* Hf₂Zr₃SiCN₃ (Imm2): PET-MAD-S 1.6 (machine-learned potential) (remark: doubtful: the cell and its end members may not have kept one structure) mixing energy relative to Hf₂Zr₃C₂N₃ and Hf₂Zr₃Si₂N₃ in the Immm structure 33.95 meV per atom